| compound | space group | functional | result |
|---|---|---|---|
| Rb$_{2}$SrPbCl$_{6}$ | #14 | r2SCAN+rVV10 | conduction-band density-of-states effective mass 1.6 m_e; effective conduction band density of states (300 K) 4.9e+19 per cm³; energy separation between the two lowest conduction bands 0.00 eV; effective mass (holes) 2.4 m_e; density-of-states mass m$_{d}$* for holes 3.3 m_e; effective valence band density of states (300 K) 1.5e+20 per cm³ |
| BaAgCdCl$_{6}$ | #5 | r2SCAN+rVV10 | conduction-band density-of-states effective mass 11 m_e; effective conduction band density of states (300 K) 9.2e+20 per cm³; ΔE to next CB (same spin) 3.53 eV; effective mass (holes) 6.4 m_e; density-of-states mass m$_{d}$* for holes 6.5 m_e; effective valence band density of states (300 K) 4.1e+20 per cm³ |
| Ba$_{4}$OSe$_{3}$ | #25 | r2SCAN+rVV10 | conduction-band density-of-states effective mass 0.54 m_e; effective conduction band density of states (300 K) 9.9e+18 per cm³; energy separation between the two lowest conduction bands 0.89 eV; effective mass (holes) 1.2 m_e; density-of-states mass m$_{d}$* for holes 1.6 m_e; effective valence band density of states (300 K) 5e+19 per cm³ |
| YZnAsO | P4/nmm | DFT (r2SCAN) | conduction-band density-of-states effective mass 1.7 m_e; effective conduction band density of states (300 K) 5.7e+19 per cm³; energy separation between the two lowest conduction bands 0.00 eV; effective mass (holes) 0.40 m_e; density-of-states mass m$_{d}$* for holes 2.8 m_e; effective valence band density of states (300 K) 1.2e+20 per cm³ |
| Ag$_{3}$PSe$_{4}$ | #121 | r2SCAN+rVV10 | conduction-band density-of-states effective mass 0.12 m_e; effective conduction band density of states (300 K) 1e+18 per cm³; energy separation between the two lowest conduction bands 1.50 eV; effective mass (holes) 0.89 m_e; density-of-states mass m$_{d}$* for holes 3.1 m_e; effective valence band density of states (300 K) 1.3e+20 per cm³ |
| NiTe$_{6}$O$_{13}$ | #148 | r2SCAN+U | conduction-band density-of-states effective mass 11 m_e; effective conduction band density of states (300 K) 8.9e+20 per cm³; ΔE to next CB (same spin) 0.02 eV; effective mass (holes) 4.8 m_e; density-of-states mass m$_{d}$* for holes 9.3 m_e; effective valence band density of states (300 K) 7.2e+20 per cm³ |
| NaCa$_{2}$LaSe$_{4}$ | #10 | r2SCAN+rVV10 | conduction-band density-of-states effective mass 0.75 m_e; effective conduction band density of states (300 K) 1.6e+19 per cm³; energy separation between the two lowest conduction bands 1.45 eV; effective mass (holes) 1.1 m_e; density-of-states mass m$_{d}$* for holes 1.4 m_e; effective valence band density of states (300 K) 4.2e+19 per cm³ |
| C4H5AgN4S2 | No. 2 | r2SCAN+rVV10 | conduction-band density-of-states effective mass 5.2 m_e; effective conduction band density of states (300 K) 3e+20 per cm³; energy separation between the two lowest conduction bands 0.32 eV; effective mass (holes) 5.5 m_e; density-of-states mass m$_{d}$* for holes 6.3 m_e; effective valence band density of states (300 K) 4e+20 per cm³ |
| BaAgVS$_{4}$ | #11 | r2SCAN+rVV10 | conduction-band density-of-states effective mass 1.7 m_e; effective conduction band density of states (300 K) 5.8e+19 per cm³; energy separation between the two lowest conduction bands 0.08 eV; effective mass (holes) 1.4 m_e; density-of-states mass m$_{d}$* for holes 2.4 m_e; effective valence band density of states (300 K) 9.2e+19 per cm³ |
| MnFe$_{3}$Nb$_{8}$O$_{24}$ | #1 | r2SCAN+U | conduction-band density-of-states effective mass 3.9 m_e; effective conduction band density of states (300 K) 1.9e+20 per cm³; ΔE to next CB (same spin) 0.00 eV; energy distance to the bottom of the conduction band of opposite spin 0.11 eV; effective mass (holes) 33 m_e; density-of-states mass m$_{d}$* for holes 8.7 m_e |
| NiMn$_{3}$Sn$_{2}$(PO$_{4}$)$_{6}$ | #1 | r2SCAN+U | conduction-band density-of-states effective mass 12 m_e; effective conduction band density of states (300 K) 9.9e+20 per cm³; ΔE to next CB (same spin) 0.21 eV; effective mass (holes) 19 m_e; density-of-states mass m$_{d}$* for holes 9.8 m_e; effective valence band density of states (300 K) 7.7e+20 per cm³ |
| BiAuS$_{2}$ | #1 | r2SCAN+rVV10 | conduction-band density-of-states effective mass 0.69 m_e; effective conduction band density of states (300 K) 1.4e+19 per cm³; energy separation between the two lowest conduction bands 0.88 eV; effective mass (holes) 0.70 m_e; density-of-states mass m$_{d}$* for holes 1.7 m_e; effective valence band density of states (300 K) 5.5e+19 per cm³ |
| Mg$_{30}$FeAlO$_{32}$ | #123 | r2SCAN+U | conduction-band density-of-states effective mass 0.28 m_e; effective conduction band density of states (300 K) 3.7e+18 per cm³; ΔE to next CB (same spin) 2.08 eV; energy distance to the bottom of the conduction band of opposite spin 0.03 eV; density-of-states mass m$_{d}$* for holes 17 m_e; effective valence band density of states (300 K) 1.7e+21 per cm³ |
| NiTcF$_{6}$ | #148 | r2SCAN+U | conduction-band density-of-states effective mass 16 m_e; effective conduction band density of states (300 K) 1.6e+21 per cm³; ΔE to next CB (same spin) 0.01 eV; energy distance to the bottom of the conduction band of opposite spin 0.66 eV; effective mass (holes) 11 m_e; density-of-states mass m$_{d}$* for holes 10 m_e |
| BaYAgS$_{3}$ | #12 | r2SCAN+rVV10 | conduction-band density-of-states effective mass 0.51 m_e; effective conduction band density of states (300 K) 9e+18 per cm³; energy separation between the two lowest conduction bands 0.66 eV; effective mass (holes) 0.75 m_e; density-of-states mass m$_{d}$* for holes 1.3 m_e; effective valence band density of states (300 K) 3.6e+19 per cm³ |
| Bi1 Br6 Cs2 Na1 | #14 | r2SCAN+rVV10 | conduction-band density-of-states effective mass 0.95 m_e; effective conduction band density of states (300 K) 2.3e+19 per cm³; energy separation between the two lowest conduction bands 0.00 eV; effective mass (holes) 3.3 m_e; density-of-states mass m$_{d}$* for holes 7.4 m_e; effective valence band density of states (300 K) 5.1e+20 per cm³ |
| double half-Heusler Ti$_{2}$FeNiSb$_{2}$ | - | DFT (r2SCAN) | conduction-band density-of-states effective mass 1.9 m_e; effective conduction band density of states (300 K) 6.7e+19 per cm³; energy separation between the two lowest conduction bands 0.00 eV; effective mass (holes) 2.1 m_e; density-of-states mass m$_{d}$* for holes 6.8 m_e; effective valence band density of states (300 K) 4.4e+20 per cm³ |
| MgBeTe$_{2}$ | #31 | r2SCAN+rVV10 | conduction-band density-of-states effective mass 0.40 m_e; effective conduction band density of states (300 K) 6.5e+18 per cm³; energy separation between the two lowest conduction bands 0.72 eV; effective mass (holes) 0.58 m_e; density-of-states mass m$_{d}$* for holes 1.1 m_e; effective valence band density of states (300 K) 2.9e+19 per cm³ |
| Ba1 Cl4 Co1 | #141 | r2SCAN+U+rVV10 | conduction-band density-of-states effective mass 24 m_e; effective conduction band density of states (300 K) 2.9e+21 per cm³; ΔE to next CB (same spin) 0.00 eV; effective mass (holes) 15 m_e; density-of-states mass m$_{d}$* for holes 13 m_e; effective valence band density of states (300 K) 1.2e+21 per cm³ |
| Sr2AgF6 | P-1 | DFT (r2SCAN) | conduction-band density-of-states effective mass 6.7 m_e; effective conduction band density of states (300 K) 4.3e+20 per cm³; ΔE to next CB (same spin) 3.99 eV; energy distance to the bottom of the conduction band of opposite spin 3.97 eV; effective mass (holes) 7.7 m_e; density-of-states mass m$_{d}$* for holes 5.2 m_e |
| MgGe$_{2}$Se$_{3}$ | #71 | DFT (r2SCAN) | conduction-band density-of-states effective mass 0.54 m_e; effective conduction band density of states (300 K) 1e+19 per cm³; energy separation between the two lowest conduction bands 0.20 eV; effective mass (holes) 0.16 m_e; density-of-states mass m$_{d}$* for holes 0.40 m_e; effective valence band density of states (300 K) 6.2e+18 per cm³ |
| RbIF2 | R-3m | DFT (r2SCAN) | conduction-band density-of-states effective mass 0.93 m_e; effective conduction band density of states (300 K) 2.3e+19 per cm³; energy separation between the two lowest conduction bands 3.08 eV; effective mass (holes) 3.2 m_e; density-of-states mass m$_{d}$* for holes 5.9 m_e; effective valence band density of states (300 K) 3.6e+20 per cm³ |
| Li$_{6}$CoFe(CO$_{3}$)$_{2}$(PO$_{4}$)$_{2}$ | #6 | r2SCAN+U | conduction-band density-of-states effective mass 20 m_e; effective conduction band density of states (300 K) 2.3e+21 per cm³; ΔE to next CB (same spin) 0.93 eV; effective mass (holes) 8.9 m_e; density-of-states mass m$_{d}$* for holes 9.3 m_e; effective valence band density of states (300 K) 7.1e+20 per cm³ |
| ordered K$_{0.5}$Li$_{1.5}$O | #14 | DFT (r2SCAN) | conduction-band density-of-states effective mass 0.60 m_e; effective conduction band density of states (300 K) 1.2e+19 per cm³; energy separation between the two lowest conduction bands 1.48 eV; effective mass (holes) 5.2 m_e; density-of-states mass m$_{d}$* for holes 6.5 m_e; effective valence band density of states (300 K) 4.2e+20 per cm³ |
| Sr$_{8}$CaP$_{6}$ | #148 | r2SCAN+rVV10 | conduction-band density-of-states effective mass 0.73 m_e; effective conduction band density of states (300 K) 1.6e+19 per cm³; energy separation between the two lowest conduction bands 0.28 eV; effective mass (holes) 0.51 m_e; density-of-states mass m$_{d}$* for holes 0.76 m_e; effective valence band density of states (300 K) 1.7e+19 per cm³ |
| YScOSe$_{2}$ | #129 | DFT (r2SCAN) | conduction-band density-of-states effective mass 0.88 m_e; effective conduction band density of states (300 K) 2.1e+19 per cm³; energy separation between the two lowest conduction bands 0.43 eV; effective mass (holes) 0.96 m_e; density-of-states mass m$_{d}$* for holes 5.3 m_e; effective valence band density of states (300 K) 3.1e+20 per cm³ |
| V$_{2}$OF$_{5}$ | #1 | r2SCAN+U | conduction-band density-of-states effective mass 7.0 m_e; effective conduction band density of states (300 K) 4.7e+20 per cm³; ΔE to next CB (same spin) 0.13 eV; energy distance to the bottom of the conduction band of opposite spin 0.26 eV; effective mass (holes) 14 m_e; density-of-states mass m$_{d}$* for holes 15 m_e |
| K$_{2}$BaSiTe$_{4}$ | #121 | r2SCAN+rVV10 | conduction-band density-of-states effective mass 0.40 m_e; effective conduction band density of states (300 K) 6.2e+18 per cm³; energy separation between the two lowest conduction bands 1.41 eV; effective mass (holes) 0.86 m_e; density-of-states mass m$_{d}$* for holes 0.89 m_e; effective valence band density of states (300 K) 2.1e+19 per cm³ |
| C$_{9}$H$_{11}$ClFNPd | #2 | r2SCAN+rVV10 | conduction-band density-of-states effective mass 14 m_e; effective conduction band density of states (300 K) 1.3e+21 per cm³; energy separation between the two lowest conduction bands 0.00 eV; effective mass (holes) 7.4 m_e; density-of-states mass m$_{d}$* for holes 6.4 m_e; effective valence band density of states (300 K) 4e+20 per cm³ |
| CsHgMoCl$_{6}$ | #149 | r2SCAN+U+rVV10 | conduction-band density-of-states effective mass 1.4 m_e; effective conduction band density of states (300 K) 4.3e+19 per cm³; ΔE to next CB (same spin) 0.18 eV; effective mass (holes) 6.8 m_e; density-of-states mass m$_{d}$* for holes 9.1 m_e; effective valence band density of states (300 K) 6.9e+20 per cm³ |
| Ba$_{2}$BiNpO$_{6}$ | #12 | DFT (r2SCAN) | conduction-band density-of-states effective mass 16 m_e; effective conduction band density of states (300 K) 1.5e+21 per cm³; ΔE to next CB (same spin) 0.00 eV; effective mass (holes) 16 m_e; density-of-states mass m$_{d}$* for holes 11 m_e; effective valence band density of states (300 K) 9.7e+20 per cm³ |
| C6H8CoO4 | P2/c | r2SCAN+rVV10 | conduction-band density-of-states effective mass 24 m_e; effective conduction band density of states (300 K) 2.9e+21 per cm³; ΔE to next CB (same spin) 0.00 eV; density-of-states mass m$_{d}$* for holes 34 m_e; effective valence band density of states (300 K) 5.1e+21 per cm³; splitting between the top valence band and the next same-spin band 0.00 eV |